Computed values

formula & space group & system & theory & remark & E_f [eV] \\
\hline
Hf3InN & Cmcm & neutral Hf vacancy (15-fold site), 30-atom cell, from the pure elements & r2SCAN+D3(BJ)-ATM & doubtful: it includes the strain energy of another functional's geometry & 3.12 \\
SrAu2Ga2 & No. 129 & point defect C_i (q = 0), 30-atom supercell, referenced to the pure elements & r2SCAN+SOC & doubtful: it includes the strain energy of another functional's geometry & 2.66 \\